When the (100) face of CsGaBr4 (cesium tetrabromogallate) [Pnma, No. 62] (12.2 Å thick layer) is calculated with PBEsol+SOC, the electron affinity (EA) is 3.36 eV.
We ran HSEsol on the (11-20) face of magnesium mercury zinc sulfide MgHgZn2S4 [R3m, No. 160] (5.9 Å thick layer) (remark: doubtful: it includes the strain energy of another functional's geometry) and found that its surface formation energy is 0.46 J m-2.
We ran DFT-r2SCAN on the (100) face of PdRb2SSe [Imm2, No. 44] (7.4 Å thick layer) and found that its surface formation energy is 0.69 J m-2.
When the Ti-In-Ga compound Ti2InGa [P4/mmm, No. 123] is calculated with SevenNet-l3i5 (machine-learned potential), the mean atomic volume is 17.5 Å³ per atom.
When the Pd-Ni-Pt compound Pd4Ni4Pt [I4/mmm, No. 139] is calculated with EAM (force field), the mean atomic volume is 13.1 Å³ per atom.
When Sn substituting for Sb (site 1 of 3) in Al2AsSb [Cm] (1 in 8) is calculated with DFT-PBEsol, the substitution energy E_sub is 0.42 eV.
We ran DFT-PBEsol on the Ti-Ni-Cu compound Ti2Ni3Cu3 [R32, No. 155] (remark: without LO-TO splitting) and found that its highest-frequency Γ mode without LO–TO splitting is 346 cm^-1.
We ran DFT-PBEsol on Au substituting for Zn (site 2 of 2) in CdHgZnS3 [Pmm2] (1 in 4) (remark: doubtful) and found that its net spin magnetic moment per cell is 0.438 Bohr magnetons and its largest on-site spin moment is 0.098 Bohr magnetons.
We ran MS1 on a neutral gallium vacancy in strontium tantalum gallium oxide Sr3TaGa2O9 [P-3m1, No. 164] (30-atom supercell, referenced to the pure elements) (remark: doubtful: it includes the strain energy of another functional's geometry) and found that its formation energy E_f is 9.99 eV.
When carbon incorporated on the nitrogen sublattice (site 3 of 4) in Al3Ga2N4P [R3m, No. 160] (1 of 12 replaced) is calculated with DFT-PBEsol (remark: doubtful: it relaxed to a cell whose proportions differ from the given one's by over 8%), the average DOS within approximately ±0.4 eV of the Fermi level is 0.055 states/eV per atom.
When SrTe (strontium telluride) [P63/mmc, No. 194] is calculated with DFT-r2SCAN, the arithmetic mean of the Voigt and Reuss shear moduli is 21.05 GPa, the VRH Young's modulus is 52.50 GPa, the single-crystal elastic constant C11 is 56.67 GPa, the single-crystal elastic constant C12 is 24.26 GPa, the single-crystal elastic constant C13 is 18.79 GPa and the single-crystal elastic constant C33 is 75.32 GPa.
We ran MACE-MPA-0 (machine-learned potential) on the (11-20) face of Ru-Ni-Cu compound Ru2Ni3Cu2 [R-3m, No. 166] (5.2 Å thick layer) and found that its surface formation energy is 2.13 J m-2.
We ran PBEsol+SOC on the Cu-Co-Al compound CuCo3Al2 [P4/mmm, No. 123] and found that its magnetization M is 0.15 μB/atom.
We ran DFT-r2SCAN on the strontium magnesium phosphide SrMg5P4 [P-3m1, No. 164] and found that its E_form is -0.96 eV/atom.
We ran HISS on a 2D sheet of SnZrS2Se2 [Pmn21, No. 31] (3L) and found that its E_vac − E_VBM is 6.86 eV.
When a neutral silicon-on-carbon antisite (site 4 of 8) in W3Si5C8 [Cm, No. 8] (32-atom supercell, referenced to the pure elements) is calculated with DFT-r2SCAN, the formation energy E_f is 2.54 eV.